First-principles data

* monoclinic YAl<sub>3</sub>N<sub>4</sub> (Cm), Sr<sub>Y</sub> defect, an ordered alloy: DFT (r2SCAN) Bader charge of the Sr atom in charge state +1 1.38 e, Bader charge of the Sr atom in charge state -1 1.37 e